SiC in P3m1, +2% biaxial strain in the (11-20) plane, other dimensions held by r2SCAN50 -> calculated Eg^dir 6.500 eV [lab value: unstrained SiC (3C, F-43m): smallest direct gap 6.0 eV (298 K)]
SrLa2TiO6 in R-3, on the lattice of SrLa2SnO6 by HSE06 -> single-crystal elastic constant C33 158.5 GPa, single-crystal elastic constant C44 37.97 GPa, ν_VRH 0.234, longitudinal sound velocity vl (polycrystalline) 5.177 km s⁻¹, S-wave velocity of the polycrystalline material 3.049 km s⁻¹, Debye characteristic temperature from elastic data 401.9 K
trigonal Al₃Cu₂Co in No. 164 by MACE-MPA-0 (machine-learned potential) -> single-crystal elastic constant C44 48.52 GPa, ν_VRH 0.344, longitudinal sound velocity vl (polycrystalline) 6.148 km s⁻¹, S-wave velocity of the polycrystalline material 2.998 km s⁻¹, Debye characteristic temperature from elastic data 431.9 K
monoclinic Co₂RhIr₃W₄ in No. 5 by rMS-RPBEl (remark: doubtful: it includes the strain energy of another functional's geometry) -> ΔHf -0.11 eV atom⁻¹